Computed values

HSE06 predicts that Cd4ZnHgS3Te3 in Cm has a crystal density of 5.684 g/cm³, a ⟨d_NN⟩ of 2.573 Å, a cell parameter a of 22.81 Å, a b lattice parameter of 4.327 Å, a c of 7.073 Å and a lattice angle β of the conventional cell of 90.55 °.

PBEsol gives CaMgCu in P4/nmm a second-order elastic constant C33 of 64.06 GPa, a second-order elastic constant C44 of 25.90 GPa and a Poisson's ratio (Voigt–Reuss–Hill average) of 0.282.

PBEsol predicts that the Hf-Ta-Ni compound Hf2TaNi in P4/mmm has an enthalpy of formation of -0.17 eV atom⁻¹.

PBEsol gives the La-Pd-Au compound LaPd2Au in Pmma an enthalpy of formation of -0.73 eV atom⁻¹.

r2SCAN+D3(BJ) predicts that neutral hydrogen in an interstitial position (H_i) in P (phosphorus) in Amm2 (24-atom supercell, referenced to the pure elements) has an energy of formation of 0.67 eV.

r2SCAN+rVV10 gives a (001)-oriented surface of UB12 (uranium dodecaboride) in Fm-3m (7.4 Å thin film) a surface energy of 4.40 J m⁻².

MACE-MPA-0 (machine-learned potential) predicts that a carbon atom occupying a nitrogen lattice site (C_N) (next to 2 Mg, 3 Nb and 1 Sc) in MgScNb2N4 (magnesium scandium niobium nitride) in P2/m (1 out of 16) (remark: doubtful: the cells may differ in a second way, such as a distortion that only some of them made, so their differences needn't come from the stated change) has a substitution energy of 1.69 eV.

PBEsol predicts that the (0001) surface of MgCrO3 in R-3 (9.1 Å film) has a net magnetization of 0.40 Bohr magnetons per atom.

PBEsol predicts that a (10-11)-oriented surface of NiSnO3 (nickel stannate) in R-3 (8.6 Å thin film) has an E_vac − E_CBM of 5.69 eV.

HSE06 predicts that the (010) surface of TlHgCl3 in Pnma (8.6 Å film) (remark: doubtful: it includes the strain energy of another functional's geometry) has a surface energy of 0.06 J m⁻².

HSE06 predicts that L12 PbPt3 has an electronic density of states near the Fermi level (within about 0.4 eV) of 0.240 states/eV per atom, a G_VRH of 51.97 GPa, a Young's modulus E in the Hill approximation of 143.3 GPa, a second-order elastic constant C11 of 245.3 GPa, a second-order elastic constant C12 of 173.1 GPa and a second-order elastic constant C44 of 66.37 GPa.

LC-ωPBE gives an arsenic atom occupying a sulfur lattice site (As_S) (site 1 of 3) in wurtzite-stannite copper zinc silicon sulfide (1 out of 16) a calculated HOMO-LUMO gap of 5.378 eV, a total spin magnetic moment of the cell of 1 μ_B and a largest local spin magnetic moment μ_spin of 0.278 μ_B.

DD-RSH-CAM gives a chlorine atom occupying an oxygen lattice site (Cl_O) in MoK3O3F3 in R3 (1 out of 12) a calculated HOMO-LUMO gap of 6.178 eV, a total spin magnetic moment of the cell of 1 μ_B and a largest local spin magnetic moment μ_spin of 0.811 μ_B.

r2SCAN predicts that the Y-Pt-Zn compound Y5PtZn4 in P4/mmm has a cell parameter a of 3.559 Å, a c of 17.61 Å, a crystal density of 6.712 g/cm³, a ⟨d_NN⟩ of 3.053 Å and a minimum distance between any two atoms of 3.016 Å.

HSE06 gives the (010) surface of TaCo6Al5 in Cmmm (6.1 Å film) a calculated band gap E_g of 0.00 eV.

PET-OMat-S (machine-learned potential) predicts that GaAl3PAs2Sb in P1 has a G_VRH of 37.29 GPa, a Young's modulus E in the Hill approximation of 93.40 GPa, a maximum zone-centre phonon frequency ω_max of the modelled cell of 382.5 1/cm, an excess enthalpy over a mechanical mixture of I-4 Ga4PAs2Sb and I-4 Al4PAs2Sb of 0.688 meV/atom, a Poisson's ratio (Voigt–Reuss–Hill average) of 0.252 and a Vickers hardness H_V from an empirical formula of 5.632 GPa.